## Mn7Sb10O18Br8 (space group P-1)
r²SCAN+U+rVV10 results
formation energy: -1.5 eV per atom

## rhombohedral Na₄UHf₃S₈ (space group R3̄m, No. 166)
r2SCAN meta-GGA results
formation energy: -1.7 eV per atom

## Co3Al3Si4 (space group Im-3m)
r2SCAN meta-GGA results
formation energy: -0.4 eV per atom

## rhombohedral Rh₂Cu₂Zn₃ (space group R3̄m, No. 166)
r2SCAN meta-GGA results
formation energy: -0.3 eV per atom

## YRhPd2B (space group P4/mmm)
r2SCAN meta-GGA results
formation energy: -0.7 eV per atom

## WOF3 (space group C2/m)
r²SCAN+U+rVV10 results
formation energy: -2.6 eV per atom

## orthorhombic LuPdGa (space group Pnma, No. 62)
r2SCAN meta-GGA results
formation energy: -0.9 eV per atom

## MgHf3Zr4N8 (space group R-3m)
r2SCAN meta-GGA results
formation energy: -1.9 eV per atom

## tetragonal Ba₂CaCu₂MoO₈ (space group P4/mmm, No. 123)
r²SCAN+U results
formation energy: -2.2 eV per atom

## Cs2ZrI4Cl2 (space group C2/m)
r²SCAN+rVV10 results
formation energy: -1.8 eV per atom

## TiRhPt4 (space group C2/m)
r2SCAN meta-GGA results
formation energy: -0.6 eV per atom

## orthorhombic Sr₆Al₂Sn (space group Immm, No. 71)
r2SCAN meta-GGA results
formation energy: -0.3 eV per atom